Simulation summary

Calculations on trigonal ordered In0.5Sc0.5N (P-3m1, no. 164) (P-3m1 ordering, 50% unlike pairs) with r2SCAN yield a volume of 14.1 A^3/atom.